With PBE, we obtain for CeHf3O8 (#221) a cell volume per atom of 11.5 Å3/atom.

Calculations on neutral antisite Nb on the Y sublattice in NbO4Y (#4) (24-atom supercell, referenced to the pure elements) with PBE yield a formation energy of 3.97 eV.